PBE0-D3(BJ)//ωB97X-D3(BJ) gives the gas-phase protolysis Pt(acac)2 + HI → Pt(acac)I + Hacac (Hacac: acetylacetone (enol), acac: acetylacetonate) (remark: the same calculation in ωB97M-V missed its lab check on transition metals' reaction enthalpies) a ΔH_rxn at 298 K of 69.7 kJ/mol.
PBE0-D3(BJ)//ωB97X-D3(BJ) gives the gas-phase protolysis TiI4 + CH3CH(CH3)OH → Ti(CH3CH(CH3)O)I3 + HI (remark: the same calculation in ωB97M-V missed its lab check on transition metals' reaction enthalpies) a ΔH_rxn at 298 K of -30.8 kJ/mol.